Simulation summary

CoVGe(100) (#62), 6.0 Å thick by DFT (PBEsol) → work function 3.71 eV
InKO2(11-20) (#194), 5.0 Å thick by DFT (PBEsol) → ionization potential 4.35 eV
AlRu2Sc3(110) (#123), 4.6 Å thick by PET-MAD-S 1.6 (machine-learned potential) → surface energy 1.80 J/m2
Hf6PdIn2 (P-62m), Cd substituting for In, 1 in 6 by DFT (PBEsol) → substitution energy 0.72 eV
Ga3Co7(110) (#12), 7.6 Å thick by HSE06 hybrid DFT (remark: doubtful) → work function 4.17 eV
HfB12 (hafnium dodecaboride) (#225), C-on-B substitution (CB), 2.08% C substitution by r2SCAN meta-GGA → density of states within about 0.4 eV of the Fermi level 0.091 states/eV per atom
ordered Ga0.375Al0.625P (#38), Zn-on-Ga substitution (ZnGa) (site 2 of 2), 1 in every 6 substituted by r²SCAN+D3(BJ)-ATM+SOC → substitution energy 1.25 eV
Al2TeSe4 (#87), neutral Se antisite on the Te site (SeTe), 28-atom simulation cell by DD-r²SCANH → computed widest gap near the Fermi level 2.206 eV, computed gap between filled and empty levels 2.206 eV
InBi2Se4I (#12), neutral Bi interstitial (Bi_i), 24-atom supercell, referenced to the pure elements by SevenNet-0 (machine-learned potential) → formation energy 0.78 eV
TaHfSe2Te2 (#10), 2D form, 1 ML by r²SCAN+D3(BJ) → cleavage energy 0.41 J/m2
Pt5Rh2Fe2 (#69) by DFT (PBEsol) → computed band gap 0.00 eV
ZnCd4S3Se2 (#8), neutral Cd-site vacancy (VCd) (site 2 of 4), 30-atom simulation cell by DD-RSH-CAM → computed widest gap near the Fermi level 2.404 eV, computed gap between filled and empty levels 2.404 eV
Al2Zr6P (#189), neutral Zr interstitial (Zr_i), 27-atom simulation cell by r2SCAN meta-GGA → largest shift of a host atom 2.257 Å
HgCd2MgSe4 (#25), neutral Cd antisite on the Hg site (CdHg), 32-atom supercell, referenced to the pure elements by DFT-LDA (remark: doubtful: it includes the strain energy of another functional's geometry) → formation energy -0.68 eV
Co2B (dicobalt boride) (#140), (100) face, 9.8 Å thick by r2SCAN meta-GGA → density of states within about 0.2 eV of the Fermi level 0.704 states/eV per atom, spin polarisation near the Fermi level -69.89 %, largest spin moment on one atom 1.751 μB
Al2Ag3Au3 (#189) by EAM (force field) → lowest optical phonon at the zone centre (negative if imaginary) 29.96 cm⁻¹
Zn4SSeTe2 (#160), I-on-Se substitution (ISe) (site 2 of 2), 1 in every 6 substituted by HSE06 hybrid DFT → substitution energy 2.13 eV
ω-tungsten diboride, Sn-on-W substitution (SnW), 1 in every 16 substituted by HSE06 hybrid DFT → density of states within about 0.4 eV of the Fermi level 0.233 states/eV per atom
In4Cu2Au(100) (#12), 7.1 Å thick by DFT (PBEsol) (remark: doubtful: the k-mesh, or the interpolation on it, may be too coarse) → work function 4.08 eV
NbTaCuSb3 (#24) by PBEsol+DMFT → largest lasting moment of a d shell in the paramagnet 0.152 μB, largest instantaneous moment of a d shell 1.762 μB, mass enhancement of the quasiparticles 1.063
Sc3Cu2Zn3 (P-62m) by HSE12 → density of states within about 0.4 eV of the Fermi level 0.547 states/eV per atom
W2AgYO8 (#12), neutral Ag antisite on the W site (AgW) (4-fold site), 24-atom simulation cell by DFT (PBEsol) → net spin moment of the cell 1 μB, largest spin moment on one atom 0.189 μB
Ni2Y2Se(10-11) (#166), 13.4 Å thick by DFT-LDA → density of states within about 0.2 eV of the Fermi level 0.819 states/eV per atom, largest spin moment on one atom 0.006 μB
AsSeCl (#11), 2D form, 2 layers thick by GW (G0W0@PBEsol) → computed smallest direct gap 2.069 eV
ScAlGe (Cmcm), (010) surface, 9.8 Å film by DFT (PBEsol) → work function 2.99 eV
Ge2Bi2S5 (#164), 2D form, 1 ML by rVV10 → ionization potential 6.13 eV
Al6Au3Co (#156), neutral Au-site vacancy (VAu) (next to 8 Al and 3 Au), 40-atom supercell, referenced to the pure elements by r2SCAN meta-GGA (remark: doubtful) → formation energy 1.35 eV
Al5GaAg (#123), neutral Ga-site vacancy (VGa), 28-atom supercell, referenced to the pure elements by SevenNet-l3i5 (machine-learned potential) → formation energy 0.50 eV
Mg2SiO4 (Cmc21), Ca substituting for Mg (4-fold site), 1 in 12 by r2SCAN meta-GGA → lattice constant a 2.790 Å, lattice constant b 9.448 Å, lattice constant c 9.412 Å, mean distance from the doped site to its 4 nearest neighbours 2.225 Å, change in volume per atom 2.198 %
L12 Pt3Ti (#221), Pd-on-Pt substitution (PdPt), 1 in every 24 substituted by DFT (PBEsol) → density of states within about 0.4 eV of the Fermi level 0.713 states/eV per atom
Co2RhHf3 (#123), Al-on-Co substitution (AlCo), 1 in every 8 substituted by DFT (PBEsol) → density of states within about 0.4 eV of the Fermi level 0.870 states/eV per atom, spin polarisation near the Fermi level -0.84 %
ordered In0.875Ga0.125Se, neutral In-site vacancy (VIn) (site 3 of 3) in a sheet, 32-atom simulation cell by HSE06 hybrid DFT (remark: doubtful) → net spin moment of the cell 0.000 μB, largest spin moment on one atom 0.000 μB